K2PuSnTe4 [P2/m] | r2SCAN+rVV10 | net magnetic moment μ 0.0 Bohr magnetons per atom
copper selenate [P21/m] | DFT-r2SCAN | net magnetic moment μ 0.0 Bohr magnetons per atom
Ba2AgNi3F12 [C2/m] | r2SCAN+U | net magnetic moment μ 0.1 Bohr magnetons per atom
KZnPuS3 [Cmcm] | r2SCAN+rVV10 | net magnetic moment μ 0.8 Bohr magnetons per atom
Y7Pt2Bi2 [Imm2] | DFT-r2SCAN | net magnetic moment μ 0.0 Bohr magnetons per atom
Ti3Nb [Amm2] | DFT-r2SCAN | net magnetic moment μ 0.0 Bohr magnetons per atom
V2Ni3Si [R-3m] | DFT-r2SCAN | net magnetic moment μ 0.0 Bohr magnetons per atom
Ti2VIr [P4/mmm] | DFT-r2SCAN | net magnetic moment μ 0.0 Bohr magnetons per atom
Co2Rh3 [C2/m] | DFT-r2SCAN | net magnetic moment μ 1.2 Bohr magnetons per atom
YFeC2 [Amm2] | DFT-r2SCAN | net magnetic moment μ 0.0 Bohr magnetons per atom
Ni3Pd7 [C2/m] | DFT-r2SCAN | net magnetic moment μ 0.5 Bohr magnetons per atom
CuCo2(PO4)2 [P-1] | r2SCAN+U | net magnetic moment μ 0.0 Bohr magnetons per atom
HfNi9Al2 [P4/mmm] | DFT-r2SCAN | net magnetic moment μ 0.1 Bohr magnetons per atom
V2CrGe [P42/mmc] | DFT-r2SCAN | net magnetic moment μ 0.0 Bohr magnetons per atom
CsZnPuTe3 [Cmcm] | r2SCAN+rVV10 | net magnetic moment μ 0.8 Bohr magnetons per atom
FeNi5As [P4/mmm] | DFT-r2SCAN | net magnetic moment μ 0.0 Bohr magnetons per atom
Rb4Ce3PuTe8 [R-3m] | r2SCAN+rVV10 | net magnetic moment μ 0.2 Bohr magnetons per atom
Eu2PtSi3 [P6/mmm] | DFT-r2SCAN | net magnetic moment μ 1.2 Bohr magnetons per atom
CeY2NpO8 [Pmmm] | DFT-r2SCAN | net magnetic moment μ 0.1 Bohr magnetons per atom
SrCuRuO6 [C2] | r2SCAN+U | net magnetic moment μ 0.1 Bohr magnetons per atom
MnV2S4 [C2/m] | DFT-r2SCAN | net magnetic moment μ 0.1 Bohr magnetons per atom
Fe4Ni5Pd2 [C2/m] | DFT-r2SCAN | net magnetic moment μ 1.5 Bohr magnetons per atom
Bi4MnFe3O12 [P1] | r2SCAN+U | net magnetic moment μ 0.1 Bohr magnetons per atom
MnPd2Cu [P4/mmm] | DFT-r2SCAN | net magnetic moment μ 1.1 Bohr magnetons per atom
Mg2Ru5GaB2 [Pmc21] | DFT-r2SCAN | net magnetic moment μ 0.0 Bohr magnetons per atom
KBaUBr6 [P-31c] | r2SCAN+U | net magnetic moment μ 0.3 Bohr magnetons per atom
CsPdScCl6 [P312] | r2SCAN+rVV10 | net magnetic moment μ 0.2 Bohr magnetons per atom
Ac2CoRhO6 [P21/c] | r2SCAN+U | net magnetic moment μ 0.4 Bohr magnetons per atom
CrTi2Te6 [C2/m] | r2SCAN+rVV10 | net magnetic moment μ 0.0 Bohr magnetons per atom
CaCo3 [R-3m] | DFT-r2SCAN | net magnetic moment μ 1.2 Bohr magnetons per atom
C10H14CoN2O10P2 [P21/c] | r2SCAN+rVV10 | net magnetic moment μ 0.1 Bohr magnetons per atom
RaU(PO4)2 [C2/c] | r2SCAN+U | net magnetic moment μ 0.2 Bohr magnetons per atom